Simulation summary

We ran ωB97M-V/SMD//B3LYP-D4 on the first transition state in the aqueous cleavage of the B-N bond of B(NH2)2-NHB(NH2)2 (a cluster model of boron nitride) by water (3 further explicit waters, in pure water, associative path; at this point: B-O forms) and found that its B-N Wiberg bond order (bond to the leaving group) is 1.04, its intrinsic atomic orbital charge on the central B is 0.76 e, its intrinsic atomic orbital charge on the leaving N is -0.83 e and its B-O Wiberg bond order (forming bond) is 0.19.
When the first intermediate in the aqueous cleavage of the B-N bond of B(NH2)2-NHB(NH2)2 (a cluster model of boron nitride) by F⁻ (3 further explicit waters, etchant at 1 mol/L, associative path; at this point: adduct) is calculated with ωB97M-V/SMD//B3LYP-D4, the B-N Wiberg bond order (bond to the leaving group) is 0.81, the intrinsic atomic orbital charge on the central B is 0.80 e, the intrinsic atomic orbital charge on the leaving N is -0.87 e and the B-F Wiberg bond order (new bond) is 0.62.